| crystal | space group | theory | volume per atom [Å3/atom] |
|---|---|---|---|
| ordered Sn0.75Ge0.25Te | P4/mmm | r2SCAN+rVV10 | 30 |